First-principles data

Crystal, Space group, Case, Theory, Remark, Result
Fe2Mn, #164, -, DFT-PBEsol, -, a-axis length 3.941 Å; length of lattice vector c 2.381 Å; crystallographic density Dx 8.639 g/cm3; average nearest-neighbour interatomic distance 2.381 Å
Cu2HgSiSSe3, #8, -, DFT-r2SCAN, -, isotropic shear modulus μ (Hill approximation) 26.28 GPa; E_VRH 69.96 GPa; Hill-averaged Poisson ratio 0.331; polycrystalline longitudinal sound velocity 4.171 km/s; polycrystalline transverse sound velocity 2.096 km/s
ScAuAl, #189, constrained to the ScAuIn lattice, DFT-HSE06, -, calculated band-gap energy 0.0 eV
Mg5HgS4Se2, #156, -, MGGAC, -, orientationally averaged effective hole mass (harmonic average) 0.604 m₀; median of the optical transition energies 7.636 eV
Ir7Ge3Si, #187, -, DFT-PBEsol, doubtful: it relaxed to a cell whose proportions differ from the given one's by over 8%; without LO-TO splitting, highest Γ-point phonon frequency 353 1/cm
Rh2Ni12CuAg, #65, -, DFT-PBEsol, -, magnetic moment 0.5 Bohr magnetons per atom
Fe2Rh3Ge, P-3m1, -, DFT-r2SCAN, -, mean density of states in a window of roughly ±0.4 eV centred on EF 0.769 states/eV per atom; spin polarization ratio near the Fermi energy -57.85 %; max. atomic spin moment ms 3.307 μ_B
MgCu2SiS2TeSe, #9, -, PET-OMat-S (machine-learned potential), -, highest Γ-point phonon frequency of the simulation cell 388.9 1/cm; energy relative to the Cm ordering with 67% unlike pairs 121.3 meV atom⁻¹
Ag2FeCuSb2O8, #81, -, DFT-HSE06, doubtful: it relaxed to a cell whose proportions differ from the given one's by over 8%, calculated band-gap energy 0.6 eV
C10H8Cl2AuI2N2, #2, -, r2SCAN+D3(BJ), "doubtful: a missing or small moment may come from starting with too little spin, or none", mean density of states in a window of roughly ±0.4 eV centred on EF 0.110 states/eV per atom
Ga2Al4P3Sb3, #115, (001) in-plane biaxial strain of -1.2%, TASK, -, orientationally averaged effective hole mass (harmonic average) 0.244 m₀
HfWTi2Si4, #25, -, HISS, -, calculated band-gap energy 0.0 eV